First-principles data

With TPSS, we obtain for the strontium titanium tin oxide Sr2TiSnO6 (#127) (remark: doubtful: it includes the strain energy of another functional's geometry) an energy of formation of -2.76 eV/atom.
With SevenNet-0 (machine-learned potential), we obtain for ordered Sn0.75Si0.25O2 (#47) an energy of formation of -1.79 eV/atom.
With GGA-PBEsol, we obtain for O6S2Sn (#205) an energy of formation of -1.32 eV/atom.
With GGA-PBE, we obtain for L10 NiFe (P4/mmm) (started as Cmmm) an energy of formation of -0.06 eV/atom.
Calculations on Pb2SSe (Amm2) with GGA-PBE (remark: doubtful: it includes the strain energy of another functional's geometry) yield an energy of formation of -0.50 eV/atom.
Measurements on ZrO2 (P21/c) find a formation enthalpy of -1097.5 kJ/mol (baddeleyite, 298 K). With GGA-PBE, we obtain for monoclinic ZrO2 (P21/c) an energy of formation of -3.44 eV/atom.
Calculations on the scandium titanium nitride ScTiN2 (#123) with GGA-PBE yield an energy of formation of -1.83 eV/atom.
Calculations on ordered Sn0.5Si0.5C (#187) with r²SCAN+rVV10 yield an energy of formation of 1.04 eV/atom.
With DFT-LDA, we obtain for As5Hf5O2 (#12) (remark: doubtful: it includes the strain energy of another functional's geometry) an energy of formation of -1.51 eV/atom.
With r²SCAN, we obtain for Ta3Nb3Si4 (Amm2) an energy of formation of -0.64 eV/atom.
Calculations on the indium gallium aluminum nitride In2GaAl3N6 (#156) with DFT-LDA (remark: doubtful: it includes the strain energy of another functional's geometry) yield an energy of formation of -0.96 eV/atom.
With rev-vdW-DF2, we obtain for Ge2Sb2Se5 (P-3m1) an energy of formation of -0.26 eV/atom.